DFT results

## bare Rh(111), surface Rh atom (bonded to 9 Rh, and to O of the adsorbate; 0.1 Å above the adsorbate-free surface's top heavy atom) beside intact adsorbed EtOH, coverage 1.01 per nm²
r²SCAN on r²SCAN+rVV10 geometries results
Bader charge of Rh (ground state): 0.11 e
Bader charge of Rh (with the core hole, counting its charge): -0.02 e